DFT results

monoclinic Ga1 Nb5 Sn2 (#15), (001) face, 11.5 Å thin film / r2SCAN / mean nearest-neighbour (NN) spacing: 2.724 angstrom / separation of the film's two opposite outermost atomic planes: 10.09 angstrom / shortest interatomic contact: 2.610 angstrom
BaRhBiO6 (P312), neutral Bi interstitial, 27-atom cell / SCAN0 / total spin magnetic moment of the cell: 1 μ_B / highest spin moment of any atom: 0.687 μ_B